DFT results

formula	symmetry	system	method	result
monoclinic IGZO (InGaZnO4)	P2/m, no. 10	Se_O, Ga and Zn ordered in rows, charge +2, on the O site with 2 Ga at 1.90 Å and 2 Zn at 1.99 to 2.34 Å, atom: Zn with 3 O at 1.84 to 2.01 Å and 1 Se at 2.32 Å, 2.3 Å from the defect	r²SCAN	ground-state partial charge on zinc from Bader analysis 1.19 e; Zn Bader charge variation ΔQ with respect to the perfect lattice -0.14 e
zinc oxide (ZnO)	-	S_O, charge 0	r²SCAN	average net Bader charge of 3 zinc atoms at a distance of 2.2 Å from the defect centre 1.19 e; Bader charge of one Zn atom 2.3 Å from the defect center 1.20 e; Bader charge of one Zn atom 3.2 Å from the defect center 1.29 e; average net Bader charge of 10 oxygen atoms at a distance of 3.3 Å from the defect centre -1.27 e; Bader charge of one Zn atom 3.8 Å from the defect center 1.28 e; Bader charge of one O atom 5.2 Å from the defect center -1.28 e